Compound & Case & Functional & Remark & Standard deviation over sites of the formation energy (charge -1) [eV] \\
\hline
F on O's site in amorphous InGaZnO4 (cooled at 3 K/ps) & Fermi level at the conduction band minimum, against ½F2 and ½O2 & HSE06 (relaxed in HSE06) & a learned potential made the glass; not checked against measurements; some sites trap no further electrons; some of its traps are shallow in r2SCAN, and may ionise in a larger cell & 0.58 \\